First-principles data

Ga4TiO8 (space group C2/m) by SevenNet-0 (machine-learned potential) → formation energy per atom -2.16 eV atom⁻¹
Ca2SeH2 (space group I4/mmm) by RPA@r2SCAN → formation energy per atom -1.26 eV atom⁻¹